First-principles data

formula  symmetry  case  functional  remark  result
Sr3AsP  Pmmn, orthorhombic  -  DFT (r2SCAN)  -  hole effective mass (harmonic mean over directions) 0.528 mₑ
Sr2Sb2O5  C2/m  -  DFT (LDA)  doubtful: it relaxed to a cell whose proportions differ from the given one's by over 8%  CBM effective mass 1.88 mₑ
Ba2ZnO2BrCl  Cm, monoclinic  -  DFT (r2SCAN)  -  CBM effective mass 0.44 mₑ
WTlOBr4  C2/m, monoclinic  -  rVV10  -  V/N 26.5 Å3/atom
PbSnSSe  R3m, rhombohedral  at 0.5 GPa  DFT-PBEsol  -  lowest optical phonon frequency at Γ (imaginary shown as negative) 42.50 cm⁻¹
K2PbBiSb  Ima2  -  DFT (r2SCAN)  doubtful: the gap is so narrow that the bands may be crossed or inverted  calculated bandgap energy 0.05 eV
BaBi2O4  R-3m, rhombohedral  -  r2SCAN+rVV10  -  ρ 8.334 g/cm3; mean NN distance 2.445 Å; lattice parameter along the a axis 3.708 Å; lattice parameter c 31.09 Å; average distance from the O site to its first coordination shell 2.538 Å
Cd3ZnS4  I-42m, tetragonal  -  DFT (r2SCAN)  -  V/N 23.8 Å3/atom
GaI2  C2/m  -  rVV10  -  lattice parameter along the a axis 10.50 Å; lattice constant b 8.566 Å; lattice parameter c 5.488 Å; ρ 4.411 g/cm3; mean NN distance 2.599 Å; angle β between the conventional lattice vectors a and c 99.13 deg
Y3PdZn2  P-3m1, trigonal  -  DFT (LDA)  -  formation energy -0.54 eV/atom
Ge5SSe4  I4/mmm  -  MACE-MPA-0 (machine-learned potential)  -  formation energy -0.21 eV/atom
GdGa3O6  R3  +1.2% uniaxial strain along [0001]  DFT-PBEsol  -  net magnetic moment μ 0.70 Bohr magnetons per atom
Zn2STe  P-4m2  -  DFT (r2SCAN)  without LO-TO splitting  top zone-centre optical mode 263 cm⁻¹
Li2O  Pnma, orthorhombic  +1.6% uniaxial strain along [100]  hybrid DFT (HSE06)  -  longest O–neighbour distance in the first coordination sphere 2.099 Å; average lateral strain -0.374 %
CaAl2B2O7  R32, rhombohedral  at 8 GPa  DFT (r2SCAN)  without LO-TO splitting  top zone-centre optical mode 1341 cm⁻¹
LiZn2ScSe4  I-42m, tetragonal  at 0.5 GPa  DFT-PBEsol  -  V/N 23.6 Å3/atom